Simulation summary

## zinc-blende GaAs, S_As–Va_Ga, charge 0, spin 1, about Cs symmetry, nucleus: As with 4 Ga at 2.45 to 2.47 Å, 4.07 Å from the atom with the most spin, mean of 2 alike
HSE06 results
remark: the ground state is unsure; the isotropic part lacks core polarization; in a test radical the isotropic part was over 25% off the all-electron value
isotropic hyperfine coupling to arsenic-75: 7.49 MHz
⁷⁵As anisotropic HFCC (A∥ − A_iso)/2: 7.81 MHz

## wurtzite GaN, As_N–Li_Ga, charge +1, spin 1/2, about C1 symmetry, nucleus: As with 1 N at 2.01 Å, 1 Li at 2.32 Å and 2 Ga at 2.41 to 2.46 Å, part of the defect and with the most spin
r2SCAN on HSE06 geometries results
remark: a lower, rearranged state exists; the isotropic part lacks core polarization; in a test radical the isotropic part was over 25% off the all-electron value
isotropic hyperfine coupling to arsenic-75: 241 MHz
⁷⁵As anisotropic HFCC (A∥ − A_iso)/2: 151 MHz